DFT results

Q: What does r2SCAN+rVV10//rev-vdW-DF2 give for H loss from cyclo[CH2CH2CH2CH2CH]* to the surface, giving cyclo[CH2CH2CH2CHCH]* + H*, on Ni/Si-terminated NiSi(111) (remark: the same calculation in rev-vdW-DF2 missed its lab check)?
A: The activation barrier from the adsorbed reactant is 1.36 eV.

Task: estimate the optB88-vdW//rev-vdW-DF2 result for Si2H6* → SiH3SiH2* + H* on acac-precovered Rh(111) (1.9 acac/nm²) (1.57 nm² cell, acac: acetylacetonate) (remark: the same calculation in rev-vdW-DF2 missed its lab check on clean surfaces' barriers; an adsorbed state may be short-lived; only a state on top of the layer, and a chemisorbed one may have been missed; it may split as it lands; the saddle is mainly another motion than the bond's breaking).
Answer: activation barrier from the adsorbed reactant 0.43 eV

Task: estimate the rev-vdW-DF2 result for the loss of one Cl atom from adsorbed IrCl(CO) to the Ir(111) surface, leaving Ir(CO)* and Cl* (remark: this method missed its lab check).
Answer: activation barrier from the adsorbed reactant 0.70 eV

Q: What does optB88-vdW//rev-vdW-DF2 give for the reaction C2H4* → 2 CH2* on Sc/Si-terminated ScSi(010) (axes c < a < b) (remark: the same calculation in rev-vdW-DF2 missed its lab check; the program warned about an electronic state)?
A: The activation barrier from the adsorbed reactant is 1.89 eV and the energy of the transition state relative to the gas-phase reactant is 0.93 eV.